First-principles data

optB88-vdW predicts that K2Ca2BiAs [P4mm] (+1.5% (001) biaxial strain) has a theoretical Eg (direct) of 1.078 eV.
DFT-LDA predicts that HgHfBr6 [R-3] (remark: doubtful: it includes the strain energy of another functional's geometry) has a formation energy per atom of -1.32 eV atom⁻¹.
GGA-PBEsol gives Mg4PtCu [I422] a c44 of 35.07 GPa and a VRH Poisson's ratio of 0.319.
MACE-MPA-0 (machine-learned potential) predicts that MgZr3O [Pm-3m] has a K0 of 117 GPa.
MACE-MPA-0 (machine-learned potential) predicts that YSc5AlN7 [R3m] (-3% strain applied along the [1-100] axis) has a min. optical phonon freq. at Γ (imag. as negative) of 85.00 cm⁻¹.
r²SCAN gives Mg3BN3 (magnesium boron nitride) [P4/mmm] (under 10 GPa pressure) a Voigt–Reuss–Hill shear modulus of 52.29 GPa, a Hill-averaged Young's modulus of 141.9 GPa, a c11 of 364.6 GPa, a c13 of 75.41 GPa and a c33 of 345.0 GPa.
r²SCAN predicts that ordered Al1.5Ga2.5CO4 [P1] has an orientationally averaged electronic relative permittivity εr,∞ of 3.527 and a static refractive index n(0) averaged over directions of 1.878.
HSE06+D3 gives C5N4 [R3c] (under 2 GPa pressure) (remark: without LO-TO splitting) a highest Γ-point phonon frequency of 2462 cm⁻¹.